First-principles data

Calculations on Ba2PbF6 (Immm, #71) (-0.8% isotropic strain within the (010) plane) with DFT-HSE06 yield a calculated direct gap Eg,dir of 6.801 eV, an energy relative to the unstrained structure of 0.780 meV atom⁻¹ and a mean in-plane normal stress in the tension-positive convention of -0.820 GPa.
Calculations on Na4Be4As3P (I4mm, #107) with r2SCAN+D3(BJ)-ATM (remark: doubtful) yield an electron band mass of 0.48 mₑ.
Calculations on YMnAl2 (Cmcm, #63) with DFT-PBEsol yield a calculated E_gap of 0.0 eV.
With DFT-PBEsol, we obtain for Cu2In4BiSbTe4 (C222, #21) a V/N of 32 Å³ per atom.
Calculations on CaMgPt2Al (I-4m2) with DFT-PBEsol yield an enthalpy of formation of -0.9 eV per atom.
Calculations on MgY3N (Pm-3m, #221) (+1.5% isotropic strain within the (001) plane) with PET-OMAD-S (machine-learned potential) (remark: without LO-TO splitting) yield an ω_max(Γ) of 368 1/cm.
Calculations on MgSbS2Cl (C2/m, #12) with DFT-HSE06 yield an enthalpy of formation of -1.1 eV per atom.
Calculations on BeCd3SeTe3 (Cm, #8) (keeping the BeZn3SeTe3 lattice) with DD-PBE0 yield a calculated direct gap Eg,dir of 1.859 eV.
Calculations on SrHgIn2Ge (I4mm, #107) (-0.8% isotropic strain within the (110) plane) with DFT-r2SCAN yield a V/N of 26 Å³ per atom.
With DFT-HSE06, we obtain for Ag2ZnSiS2Se2 (C2, #5) (remark: without LO-TO splitting) an ω_max(Γ) of 500 1/cm.
With rVV10, we obtain for WMo3Te8 (Imm2, #44) a frequency of the lowest Γ-point optical mode (negative values denote imaginary frequencies) of 22.30 1/cm.
With DFT (LDA), we obtain for Ca6ZrSe8 (Fm-3m, #225) (remark: doubtful: it includes the strain energy of another functional's geometry) an enthalpy of formation of -1.9 eV per atom.